DFT results

| Crystal | Symmetry | Theory | Highest LO frequency of the IR-active modes [cm-1] |
|---|---|---|---|
| HfP2S6 | R3, No. 146 | r2SCAN and r2SCAN+rVV10 | 606 |
| BaSb2Xe5F22 | Fmmm, No. 69 | r²SCAN | 674 |
| Sr7Hf(BO3)6 | R-3, No. 148 | r²SCAN | 1390 |
| barium neodymium beryllium oxide (BaNd2BeO5) | P2_1/c, No. 14 | r²SCAN | 840 |
| Cs3B6H12S4Br | P6_3mc, No. 186 | r²SCAN | 2532 |
| Ba4SrMn2O9 | P321 | r2SCAN+U and HSE06 | 622 |
| barium iron ruthenium oxide (Ba2FeRuO6) | Fm-3m, No. 225 | r2SCAN+U and HSE06 | 680 |
| Sc2(CN2)3 | R-3c | r²SCAN | 2270 |
| Lu2MgS4 thiospinel | - | r²SCAN | 369 |
| Ca3La3(BO3)5 | P63mc | r²SCAN | 1375 |
| Cs2Hg3Ge2S8 | P-1, No. 2 | r2SCAN and r2SCAN+rVV10 | 407 |
| strontium palladium titanium oxide (Sr4PdTi3O12) | P-1, No. 2 | r²SCAN | 760 |